When the reaction SiH3* → SiH3(g) (desorption of a radical) at a surface Si atom at a step's edge on otherwise hydrogen-terminated 4H-SiC(000-1) surface with steps one bilayer high (Si-H at a neighbouring site, 2.62 nm² periodic surface cell) is calculated with RPBE//r²SCAN+rVV10 (remark: not checked against measurements), the E_des is 2.50 eV.
We ran HSE06-D3(BJ)//r²SCAN+rVV10 on the reaction C2H5* → C2H5(g) (desorption of a radical) at a surface As atom on otherwise clean GaAs(001)-c(4×4)β (a neighbouring As bears nothing, the dimer is the middle one of its block, 1.28 nm² cell) (remark: not checked against measurements) and found that its E_des is 1.29 eV.